Calculations on TiIn (100) (Pmma, orthorhombic) (9.7 Å slab) with DFT-HSE06 (remark: doubtful: it includes the strain energy of another functional's geometry) yield a surface energy of 1.20 J/m2.
Calculations on the (001) surface of PbF3 (Fm-3m) (18.0 Å film) with r2SCAN+rVV10+SOC yield a surface energy of 0.19 J/m2.
With PET-OMAD-S (machine-learned potential), we obtain for TiVW (100) (P4/nmm, tetragonal) (6.2 Å slab) a surface energy of 2.71 J/m2.
With rev-vdW-DF2, we obtain for Rh2B (001) (Pnnm, orthorhombic) (4.7 Å slab) (remark: doubtful: it includes the strain energy of another functional's geometry) a surface energy of 2.85 J/m2.